Calculated properties

1. MgRb2GeBr6 (P2_1, no. 4): Pollmann-Büttner model on r2SCAN+rVV10, with the ions' screening binding energy of the direct exciton with the ions' screening 0.1854 eV, radius of the direct exciton with the ions' screening 4.9 Å